Simulation summary

Compound; Space group; Case; lab value; Theory; Remark; Conduction band minimum below the vacuum level [eV]
HfSeS; P3m1; two-dimensional crystal, layer number N = 1; -; HSE06@PBE; -; 4.6
low quartz (SiO2); -; (0001) slab, 9.1 Å thick; SiO2 (phase not stated): electron affinity = 0.9 eV; PBE0@PBE; -; 3.7
α-CdSO4; -; (1 0 0) slab, 9.9 Å thick; -; DFT (PBE); -; 4.8
WMoS4; Cm; two-dimensional crystal, layer number N = 1; -; PBE+D3(BJ); -; 4.0
zinc-blende GaSb; F-43m; (1 1 0) slab, 4.3 Å thick; electron affinity = 4.06 eV (single crystal, (110) face, photoelectric threshold minus gap); PBE0@PBE; -; 3.3
6H-CdI2; P3m1; sheet, 4 layers; -; HSE06 hybrid DFT; -; 3.7
Ga2CO; R3m; (11-20) slab, 8.2 Å thick; -; DFT (PBEsol); -; 4.9
zinc-blende AlP; F-43m; (110) surface, 5.8 Å film; -; PBE+D3; -; 5.2
cotunnite-type CaH2; Pnma; (100) surface, 8.9 Å film; -; PBE+D3; -; 2.4
WSSe; P3m1; two-dimensional crystal, layer count 2; -; DFT (PBEsol); doubtful; 4.7
zinc-blende CdSe; -; (1 1 0) slab, 6.6 Å thick; CdSe (hexagonal, P63mc): electron affinity = 4.95 eV; MS2; -; 4.0
MgTiO3; -; (0001) slab, thickness ~9 Å, Sn replacing the outermost Mg atoms; -; DFT (PBEsol); -; 3.0